anatase TiO2, (100) film at +2% biaxial strain, space group Imma, the ideal anatase cell's axes
functional: LDA
remark: not checked against measurements
unit-cell dimension a: 3.681 angstrom
lattice parameter b: 3.817 angstrom
cell length c: 9.650 angstrom
V per formula unit: 33.90 Å3

gaseous [Sn(OiPr)4]2
functional: PBE0-D3(BJ)
molecular dipole: 0.12 D
HOMO eigenvalue: -7.41 eV
computed ΔE_HOMO-LUMO: 6.18 eV
zero-point vibrational energy: 2068.7 kJ/mol
S°(298 K): 1121 J/(mol K)
ω of the strongest IR band (harmonic): 1152 1/cm

tetragonal HfAu in P4/nmm, r2SCAN structure
functional: r2SCAN + SOC
(ρ₀λ)_a, constant mean free path: 12.4 ×10⁻¹⁶ Ω m²
ρ₀λ product along c (constant mean free path approximation): 25.1 ×10⁻¹⁶ Ω m²
ρλ (constant λ, from direction-averaged σ): 14.9 ×10⁻¹⁶ Ω m²

reaction NiCp(NO)* → Ni(Cp)* + NO* on Al/Ni-terminated NiAl(110)
functional: r2SCAN+rVV10//rev-vdW-DF2
remark: this method puts whole depositions too far uphill
ΔE of reaction with adsorbates at infinite separation: 0.05 eV

W_2 cluster on low-cristobalite SiO2(101) with 4.9 single silanol groups per square nanometre, lowest flat-lying form
functional: r2SCAN+rVV10
remark: may include a change of the surface itself
shortest intracluster W–W distance: 2.10 angstrom
closest contact with a surface O atom: 2.33 angstrom
total Bader charge of the cluster: 0.15 e
net spin magnetization of the cluster by Hirshfeld partitioning: 0.1 μB
metal–support adhesion energy of the whole cluster, with the free cluster held in its adsorbed shape (positive if bound): 1.06 eV

an O vacancy in amorphous Ga-Zn oxide (Ga:Zn = 5:1), 174-atom sample no. 2, Fermi level at the conduction band minimum, against ½O2
functional: HISS
remark: a learned potential made the glass; not checked against measurements
formation energy E^f[X^q] of the lowest-energy site, q = +2: 4.16 eV
formation energy E^f[X^q] of the lowest-energy site, q = 0: 3.32 eV

the product complex of the gas-phase ligand exchange SiHCl3 + AlH3 → SiH2Cl2 + AlH2Cl, singlet
functional: PW6B95-D3(BJ)//ωB97X-D3(BJ)
remark: not checked against measurements
ΔH_298 with respect to the isolated reactants: -105.9 kJ/mol

MoI4* + Si* -> MoI3* + SiI* step on the Si-terminated Mo5Si3(110) slab
functional: RPBE//rev-vdW-DF2
ETS − EIS, with the reactants adsorbed separately as the initial state: 0.52 eV

4H-silicon carbide, Re_Si, on the quasi-cubic site of Si, net spin 2 μB at charge +1 and 1 μB at charge 0
functional: HISS
configuration coordinate displacement ΔQ for the +1/0 transition: 1.19 amu^½ Å
ΔR_max between charge states +1 and 0: 0.07 angstrom

amorphous InGaZnO_x (In/Ga/Zn molar ratio 3/1/1), O atom (neighbours Ga at 1.92 Å (which has 3 O), Zn at 1.95 Å (4 O), In at 2.06 Å (4 O), In at 2.31 Å (5 O); 2.47 Å from the defect) at an O vacancy (charge +1; the missing O was bonded to 2 In, 1 Ga and 1 Zn; nearest metals Ga at 1.6 Å, In at 2.2 Å, In at 2.3 Å, Zn at 2.6 Å and Ga at 3.2 Å)
functional: r2SCAN
remark: a learned potential made the glass; the structure isn't a minimum in HSE06; it may ionize in a larger cell; this form is never the stable one in HSE06
s-like net spin within the atom's PAW radius: 0.008 electrons
p contribution to the atom's net spin in its projector augmented-wave (PAW) sphere: 0.059 electrons

cubic aluminum (Al) in Fm-3m, B_i, most stable site, B next to 6 Al
functional: r2SCAN
d_min(B-Al): 2.12 angstrom
separation of the boron atom from the closest ideal B-neighboring aluminum lattice site: 1.99 angstrom

amorphous InGaZnO_x (In/Ga/Zn molar ratio 1/3/2), O atom (bonded to 3 Ga; 2.63 Å from the defect) at interstitial H (charge -1; as a hydroxyl; nearest metals Zn at 2.4 Å, In at 2.7 Å, Ga at 2.7 Å, Zn at 2.7 Å and In at 2.8 Å)
functional: LAK on r2SCAN geometries
remark: such values missed their lab check; a learned potential made the glass; metals trap two of the electrons, and in HSE06 such forms are almost never as stable as charge +1; includes a lasting rearrangement of the glass
oxygen-17 quadrupolar coupling C_Q: 5.18 MHz